Simulation summary

A surface Hf atom (bonded to 3 O and 3 F, and to F of the adsorbate; 2.7 Å below the adsorbate-free surface's top heavy atom) beside intact adsorbed XeF2 on amorphous HfO2 surface at a coverage of 6.7 F atoms per nm² (coverage 0.84 per nm²) was studied in PBEsol ΔSCF on r²SCAN+rVV10 geometries (remark: its lab check passed, but had no case like this; one small patch, and a learned potential made the glass; the surface is metastable, as it has a lower form; at best metastable, as a reacted form is lower; less sure for a transition metal in a compound), where its binding energy offset of the hafnium 4f7/2 photoemission peak from the substrate's own peak equals 0.79 eV.